Calculations on zinc substituting for indium in bixbyite In2O3 (Ia-3) (C2-symmetric In site, charge +3, 2 unpaired electrons, no free-carrier scattering, 1e20 defects/cm³) with r²SCAN + T-matrix and Boltzmann transport (remark: this method missed its lab check on dopants that give free carriers; the defect's scattering is probably a little low; leaves out scattering by the defect's spin or reorientation; rough, as an atom is too loosely held to be harmonic; sensitive to a small gap between the defect's levels) yield a drop in κ_lat at T = 300 K of 40 % and a 1/κ_defective − 1/κ_pristine at 300 K of 49 m K/kW.

With HSE06 (partly with r²SCAN force constants) + T-matrix and Boltzmann transport, we obtain for Sr on Ga's site in ZnInGaO4 (R3m) (ordered model, charge -1, no free-carrier scattering, 1e20 defects/cm³, averaged over directions) (remark: the same calculation in r2SCAN missed its lab check on dopants that give free carriers; the defect's scattering is probably a little low; the real, disordered material conducts heat much less well; probably a little high, from the phonon mesh) a drop in κ_lat at T = 300 K of 23 % and a 1/κ_defective − 1/κ_pristine at 300 K of 12 m K/kW.

With r²SCAN + T-matrix and Boltzmann transport, we obtain for iron substituting for aluminum in α-Al2O3 (charge +1, 2 unpaired electrons, no free-carrier scattering, 1e20 defects/cm³, averaged over directions) (remark: this method missed its lab check on dopants that give free carriers; the defect's scattering is probably a little low; leaves out scattering by the defect's spin or reorientation; the change in the bonds probably reaches beyond the atoms calculated) a drop in κ_lat at T = 300 K of 10 % and a 1/κ_defective − 1/κ_pristine at 300 K of 2.9 m K/kW.

With r²SCAN + T-matrix and Boltzmann transport, we obtain for substitutional strontium in Si (charge +1, 1 unpaired electron, Sr relaxed off the site, no free-carrier scattering, 1e20 defects/cm³) (remark: this method missed its lab check on dopants that give free carriers; leaves out scattering by the defect's spin or reorientation; rough, as its spin state depends on the k-points; rough, as an atom is too loosely held to be harmonic) a drop in κ_lat at T = 300 K of 73 % and a 1/κ_defective − 1/κ_pristine at 300 K of 16 m K/kW.

With r²SCAN + T-matrix and Boltzmann transport, we obtain for the boron interstitial in GaN (charge +1, no free-carrier scattering, 1e20 defects/cm³, averaged over directions) (remark: this method missed its lab check on dopants that give free carriers; the defect's scattering is probably a little low) a drop in κ_lat at T = 300 K of 49 % and a 1/κ_defective − 1/κ_pristine at 300 K of 4.0 m K/kW.

With r²SCAN + T-matrix and Boltzmann transport, we obtain for interstitial Zn in beta-Si3N4 (P63/m) (neutral, 1e20 defects/cm³, averaged over directions) (remark: this method missed its lab check; this method makes the pure crystal's conductivity far too high; a defect's relative effect may be much too large; rough, as an atom is too loosely held to be harmonic) a drop in κ_lat at T = 300 K of 43 %.

With HSE06 (partly with r²SCAN force constants) + T-matrix and Boltzmann transport, we obtain for fluorine substituting for tellurium in ZnTe (charge +1, F relaxed off the site, no free-carrier scattering, 1e20 defects/cm³) (remark: the same calculation in r2SCAN missed its lab check on dopants that give free carriers; the defect's scattering is probably a little low) a drop in κ_lat at T = 300 K of 62 % and a 1/κ_defective − 1/κ_pristine at 300 K of 91 m K/kW.

With PBEsol (partly with r²SCAN force constants) + T-matrix and Boltzmann transport, we obtain for the iron interstitial in AlN (charge +3, 1 unpaired electron, no free-carrier scattering, 1e20 defects/cm³, averaged over directions) (remark: the same calculation in r2SCAN missed its lab check on dopants that give free carriers; the defect's scattering is probably a little low; leaves out scattering by the defect's spin or reorientation) a drop in κ_lat at T = 300 K of 56 % and a 1/κ_defective − 1/κ_pristine at 300 K of 4.1 m K/kW.

With PBEsol (partly with r²SCAN force constants) + T-matrix and Boltzmann transport, we obtain for copper substituting for carbon in 3C-SiC (neutral, 3 unpaired electrons, 1e20 defects/cm³) (remark: the same calculation in r2SCAN missed its lab check; leaves out scattering by the defect's spin or reorientation; may not be converged in the phonon mesh; from a small supercell, whose images affect the defect strongly) a drop in κ_lat at T = 300 K of 61 % and a 1/κ_defective − 1/κ_pristine at 300 K of 3.3 m K/kW.

With PBEsol (partly with r²SCAN force constants) + T-matrix and Boltzmann transport, we obtain for the nitrogen interstitial in wurtzite BeO (P63mc) (charge -1, no free-carrier scattering, 1e20 defects/cm³, averaged over directions) (remark: the same calculation in r2SCAN missed its lab check on dopants that give free carriers; the defect's scattering is probably a little low) a drop in κ_lat at T = 300 K of 56 % and a 1/κ_defective − 1/κ_pristine at 300 K of 3.4 m K/kW.

With r²SCAN + T-matrix and Boltzmann transport, we obtain for germanium substituting for zirconium in monoclinic ZrO2 (neutral, 1e20 defects/cm³, averaged over directions) (remark: this method missed its lab check; the host's anharmonic force constants fit less well than usual) a drop in κ_lat at T = 300 K of 12 % and a 1/κ_defective − 1/κ_pristine at 300 K of 13 m K/kW.

With PBEsol (partly with r²SCAN force constants) + T-matrix and Boltzmann transport, we obtain for the cobalt interstitial in zinc-blende BP (charge +1, 2 unpaired electrons, no free-carrier scattering, 1e20 defects/cm³) (remark: the same calculation in r2SCAN missed its lab check on dopants that give free carriers; leaves out scattering by the defect's spin or reorientation; from a small supercell, whose images affect the defect strongly) a drop in κ_lat at T = 300 K of 64 % and a 1/κ_defective − 1/κ_pristine at 300 K of 3.5 m K/kW.

Calculations on iridium substituting for gallium in β-Ga2O3 (octahedral Ga site, neutral, 1e20 defects/cm³, averaged over directions) with HSE06 (partly with r²SCAN force constants) + T-matrix and Boltzmann transport (remark: the same calculation in r2SCAN missed its lab check; probably a little high, from the phonon mesh) yield a drop in κ_lat at T = 300 K of 8.5 % and a 1/κ_defective − 1/κ_pristine at 300 K of 5.7 m K/kW.